Calculated properties

[LDA] Fe5GaP in P4/mmm, Co substituting for Fe (12-fold site), 1 in 20 (remark: doubtful: it includes the strain energy of another functional's geometry): energy of substitution = 0.21 eV